Co in P63/mmc, open step along [1-100] on the (0001) surface, unreconstructed, one layer high, from the vicinal (11-24) surface with terraces 2.5 Å wide, mean of two alternating steps
functional: LDA on rescaled PBEsol geometries
remark: the same calculation in r2SCAN+rVV10 missed its lab check
energy to form one repeat length of step edge: 1013 meV
formation energy per unit length of step edge: 240.6 meV/Å

gas-phase reaction SiCl3(NHiPr) → SiHCl3 + HN=CMe2
functional: CCSD(T)//PBE0-D3(BJ)
remark: not checked against measurements
298 K reaction enthalpy: 155.1 kJ mol⁻¹